Calculated properties

hybrid DFT (HSE06) predicts that N on O's site in amorphous Ga-Zn oxide (Ga:Zn = 2:1) (at an O site originally bonded to Ga at 1.80 Å, Ga at 1.84 Å, Zn at 2.13 Å) (remark: a learned potential made the glass; not checked against measurements, and a related check on crystals missed; one site in one model) has a reaction energy of filling the O vacancy (negative if favourable) (from ½N2, charge 0 when empty and -1 when filled, Fermi level at the conduction band minimum) of 0.06 eV and a reaction energy of filling the O vacancy (negative if favourable) (from ½N2, charge +2 when empty and -1 when filled, Fermi level at the conduction band minimum) of -0.90 eV.